Calculated properties

PBEsol run on orthorhombic Rh₅Ba₂Ge₄ (Fmmm), neutral Baᵢ center, periodic cell with 33 atoms finished: DOS within ~0.4 eV of E_F = 0.379 states/eV per atom
r2SCAN run on trigonal ZrSc₂N₃ (11-20) surface (P-3m1), 9.5 Å thick finished: work function φ = 2.33 eV
r²SCAN+SOC run on Si2Te3, sheet finished: DOS within ~0.4 eV of E_F = 0.338 states/eV per atom
r2SCAN run on triclinic Zn₃Cd₃S₅Se (P1), Al_Zn center (site 1 of 3), 1-in-6 replacement finished: lattice constant a = 4.020 Å, b lattice parameter = 6.689 Å, unit cell dimension c = 10.62 Å, mean distance between the dopant and its 4 nearest neighbours = 2.357 Å, ΔV_atom/V_atom = 1.771 %
r2SCAN run on tetragonal TiMg₂O₄ (P4₁22), Mo_Ti center, 1-in-4 replacement finished: theoretical width of the largest electronic gap close to E_F = 2.563 eV, theoretical highest occupied to lowest unoccupied eigenvalue gap = 0.510 eV
HSE12 run on Al5NP3As (Imm2), (010) surface, 3.8 Å film finished: conduction band minimum below the vacuum level = 3.58 eV
LDA run on HfO2 (C2/m), (010) surface, 11.8 Å film finished: conduction band minimum below the vacuum level = 3.09 eV [lab value: HfO2 (phase not stated): electron affinity = 2.7 eV]
rev-vdW-DF2 run on rhombohedral GaPd₂La (10-10) surface (R-3m), 7.6 Å thick finished: theoretical energy gap = 0.00 eV
vdW-DF2 run on cubic CuIrBa₂O₆ (Fm-3m), Co_Cu center, 1-in-4 replacement (remark: doubtful: it includes the strain energy of another functional's geometry) finished: substitution energy = -1.51 eV
vdW-DF-cx run on Hf2TiSnTe8 (P2/m) (remark: doubtful: it includes the strain energy of another functional's geometry) finished: heat of formation = -0.61 eV/atom
r2SCAN run on tetragonal Nb₄N₅ (100) surface (I4/m), 6.8 Å thick finished: theoretical energy gap = 0.00 eV
r2SCAN run on trigonal In₄N₃As (P3m1) finished: lattice constant a = 3.688 Å, unit cell dimension c = 12.40 Å
r²SCAN+SOC run on BaPd2Sb2 (P4/nmm), (100) surface, 4.7 Å film (remark: doubtful: it includes the strain energy of another functional's geometry) finished: surface energy γ = 0.62 J m-2
LDA run on SnHgSe2 (R3m), sheet, 2 layers finished: cleavage energy = 0.34 J m-2
HSE06 run on tetragonal AlInSc₂N₄ (P4mm) finished: theoretical min. direct gap = 1.480 eV
PET-OMAD-S (machine-learned potential) run on ScTi2PtN (I4/mcm) (remark: without LO-TO splitting) finished: highest phonon wavenumber at q = 0 (without LO–TO splitting) = 569 cm-1
r²SCAN+D3(BJ) run on monoclinic ordered PtS₁.₅Te₀.₅ (Pm) finished: volume per atom = 20.1 Å^3/atom
HSE06 run on cubic CoMnNbHf (F-43m) (remark: doubtful: it includes the strain energy of another functional's geometry) finished: heat of formation = 0.09 eV/atom
rev-vdW-DF2 run on SnZnS2 (Cm), sheet, 1 layer (remark: doubtful) finished: ionisation energy = 6.03 eV
HISS run on Ti2TaNb8 (C2/m), (001) surface, 12.3 Å film finished: DOS within ~0.2 eV of E_F = 0.980 states/eV per atom
vdW-DF run on In2Ga2P3As (Cm), Pb substituting for In (next to 4 P), 1 in 8 (remark: doubtful: the moment doesn't fit the electron count, so bands are partly filled on this k-mesh) finished: M_tot per cell = 0.627 Bohr magnetons, maximum atom-resolved spin moment = 0.135 Bohr magnetons
HSE06 run on La2Ni2Au (Cmmm), (100) surface, 7.8 Å film finished: DOS within ~0.2 eV of E_F = 0.558 states/eV per atom
HSE06 run on trigonal InSnRbCl₆ (11-20) surface (P312), 3.5 Å thick finished: ionisation energy = 7.48 eV
PBEsol run on triclinic Sn₃Pb₃S₄Se₂ (P-1), Ga_Sn center (next to 3 S and 3 Se), 1-in-9 replacement finished: theoretical highest occupied to lowest unoccupied eigenvalue gap = 0.000 eV